Simulation summary

## CaMg$_3$CdO$_5$ [No. 44]
PBE results
remark: doubtful: it includes the strain energy of another functional's geometry
energy of mixing from Mg4CdO5 and Ca4CdO5 in the Immm structure: 61.00 meV/atom

## Ca$_2$Mg$_2$CdO$_5$ [No. 71]
PBE results
remark: doubtful: it includes the strain energy of another functional's geometry
energy of mixing from Mg4CdO5 and Ca4CdO5 in the Immm structure: 36.37 meV/atom